When the removal of one surface atom as SiCl(g) on Cl-terminated Si0.5Ge0.5(100)-(2×1) (one Cl per dimer atom) after adsorption of 1.6 O atoms/nm² (in-plane supercell area: 1.23 nm2) is calculated with r2SCAN+rVV10 (remark: not checked against measurements; a rebuilt layer, which a real surface needn't reach; an upper bound; one random arrangement of the alloy), the removal energy (at the easiest site found, with any ligands taken from the surface) is 7.35 eV. When the removal of one surface atom as RuO2Cl2(g) on (2×2)-O/Ru(0001) (1/4 ML O, hcp) with an additional 7.9 Cl nm⁻² adsorbed (in-plane supercell area: 1.01 nm2) is calculated with rev-vdW-DF2//r2SCAN+rVV10 (remark: not checked against measurements; an upper bound), the removal energy (at the easiest site found, with any ligands taken from the surface) is 6.05 eV. We ran rev-vdW-DF2//r2SCAN+rVV10 on the removal of one surface atom as AlF(g) on Al(100) surface carrying 0.8 adsorbed fluorine atoms per nm², with no termination before adsorption (in-plane supercell area: 1.27 nm2) (remark: not checked against measurements; an upper bound) and found that its removal energy (at the easiest site found, with any ligands taken from the surface) is 1.87 eV. We ran HSE06//r2SCAN+rVV10 on the removal of one surface atom as H2O(g) on HBr/wz-ZnO(10-10) adsorption system (1.5 molecules nm⁻², initially bare surface) (in-plane supercell area: 1.34 nm2) (remark: not checked against measurements; an upper bound) and found that its removal energy (at the easiest site found, with any ligands taken from the surface) is 3.52 eV. When the removal of one surface atom as GaBr3(g) on hydroxylated β-Ga2O3(010) surface (5.8 terminal OH nm⁻², 5.8 bridging OH nm⁻²) after substitution of Br for 8.7 OH nm⁻² (in-plane supercell area: 1.37 nm2) is calculated with rev-vdW-DF2//r2SCAN+rVV10 (remark: not checked against measurements; a rebuilt layer, which a real surface needn't reach; an upper bound), the removal energy (at the easiest site found, with any ligands taken from the surface) is 0.96 eV. We ran HSE06//r2SCAN+rVV10 on the removal of one surface atom as AlCl3(g) on AlN(10-10), with one NH2 on each top Al and one H on each top N, after replacing 4.3 NH2 per nm² by Cl (in-plane supercell area: 0.93 nm2) (remark: not checked against measurements; an upper bound) and found that its removal energy (at the easiest site found, with any ligands taken from the surface) is 7.43 eV. When the removal of one surface atom as AlF3(g) on initially clean α-Al2O3(0001) surface with 7.3 O atoms per nm² each replaced by 2 F (in-plane supercell area: 1.37 nm2) is calculated with RPBE//r2SCAN+rVV10 (remark: not checked against measurements; a rebuilt layer, which a real surface needn't reach; an upper bound), the removal energy (at the easiest site found, with any ligands taken from the surface) is 2.11 eV. We ran r2SCAN+rVV10 on the removal of one surface atom as MoCl3(g) on Mo(110) surface carrying 14.3 adsorbed chlorine atoms per nm², with no termination before adsorption (in-plane supercell area: 0.84 nm2) (remark: not checked against measurements; a rebuilt layer, which a real surface needn't reach; an upper bound) and found that its removal energy (at the easiest site found, with any ligands taken from the surface) is 1.29 eV. We ran r2SCAN+rVV10 on the removal of one surface atom as SiF2(g) on Si(100)-(2×1):Cl (one Cl on each dimer atom) with 1.7 Cl per nm² replaced by F (in-plane supercell area: 1.18 nm2) (remark: not checked against measurements; an upper bound) and found that its removal energy (at the easiest site found, with any ligands taken from the surface) is 5.13 eV. We ran HSE06//r2SCAN+rVV10 on the removal of one surface atom as GaF3(g) on initially clean amorphous InGaZnO4 after adsorption of 6.0 HF/nm² (in-plane supercell area: 1.16 nm2) (remark: not checked against measurements; a rebuilt layer, which a real surface needn't reach; an upper bound; one patch of a glass that a learned potential made) and found that its removal energy (at the easiest site found, with any ligands taken from the surface) is 3.95 eV. We ran RPBE//r2SCAN+rVV10 on the removal of one surface atom as Ag(g) on Ag(100) surface carrying 3.0 adsorbed chlorine atoms per nm², with no termination before adsorption (in-plane supercell area: 1.33 nm2) (remark: not checked against measurements; an upper bound) and found that its removal energy (at the easiest site found, with any ligands taken from the surface) is 2.07 eV. When the removal of one surface atom as Ni(g) on initially bare Ni(110), after adsorbing 5.9 H per nm² (0.68 nm² cell) is calculated with r2SCAN+rVV10 (remark: not checked against measurements; an upper bound; its electronic state is in doubt), the removal energy (at the easiest site found, with any ligands taken from the surface) is 5.38 eV. When the removal of one surface atom as GeF2(g) on F-covered Ge(100) at 6.3 F atoms/nm², starting from the clean p(2×2) buckled-dimer surface (in-plane supercell area: 1.28 nm2) is calculated with r2SCAN+rVV10 (remark: not checked against measurements; an upper bound), the removal energy (at the easiest site found, with any ligands taken from the surface) is 2.93 eV. We ran r2SCAN+rVV10 on the removal of one surface atom as GaCl3(g) on GaN(0001) (0.75 ML OH and 0.25 ML H2O filling the Ga top sites) + 7.6 HCl adsorbed per nm² (in-plane supercell area: 1.05 nm2) (remark: not checked against measurements; a rebuilt layer, which a real surface needn't reach; an upper bound; the polar slab has an unscreened field; the starting surface has a lower form) and found that its removal energy (at the easiest site found, with any ligands taken from the surface) is 1.58 eV. When the removal of one surface atom as H2O(g) on initially clean amorphous HfO2 after adsorption of 7.5 HCl/nm² (in-plane supercell area: 1.20 nm2) is calculated with RPBE//r2SCAN+rVV10 (remark: not checked against measurements; a rebuilt layer, which a real surface needn't reach; an upper bound; one patch of a glass that a learned potential made), the removal energy (at the easiest site found, with any ligands taken from the surface) is 0.23 eV. When the removal of one surface atom as Pt(g) on Pt(111) surface carrying 30.0 adsorbed oxygen atoms per nm², with no termination before adsorption (in-plane supercell area: 0.80 nm2) is calculated with RPBE//r2SCAN+rVV10 (remark: not checked against measurements; a rebuilt layer, which a real surface needn't reach; an upper bound; its electronic state is in doubt; r2SCAN+rVV10's magnetism here may be an artefact), the removal energy (at the easiest site found, with any ligands taken from the surface) is 6.67 eV.